HSE run on monoclinic ZrO2 (space group P21/c), Hf on Zr's site next to Mg on Zr's site, charge -1, spin 1/2, about C1 symmetry, nucleus: Zr with 7 O at 2.03 to 2.25 Å, 2.2 Å from the atom with the most spin (remark: this charge is never the stable one) finished: quadrupole coupling eQVzz/h of ⁹¹Zr = 16.8 MHz, field-gradient asymmetry η = 0.68, net spin on the atom (in its Voronoi cell) = -0.012 electrons, net s spin on the atom (in its PAW sphere) = -0.003 electrons, net p spin on the atom (in its PAW sphere) = -0.001 electrons, net d spin on the atom (in its PAW sphere) = -0.010 electrons
r2SCAN on HSE06 geometries run on ordered Hf0.5Zr0.5O2 (space group Pc), nearest-neighbor Al_Zr–N_O pair, polar orthorhombic phase, Hf and Zr in alternate (001) planes, charge +1, spin 1/2, on the O site with 1 Hf and 2 Zr at a mean 2.11 Å, about C1 symmetry, nucleus: Zr with 7 O at 2.09 to 2.31 Å, 3.13 Å from the atom with the most spin finished: quadrupole coupling eQVzz/h of ⁹¹Zr = 22.9 MHz, net spin on the atom (in its Voronoi cell) = 0.009 electrons
DD-PBE0 on HSE06 geometries run on zircon-type ZrSiO4, nearest-neighbor La_Zr–H_i pair, charge -1, spin 1/2, about C1 symmetry, nucleus: Zr with 8 O at 2.15 to 2.36 Å, with the most spin (remark: not checked against measurements; this charge is never the stable one) finished: quadrupole coupling eQVzz/h of ⁹¹Zr = -47.6 MHz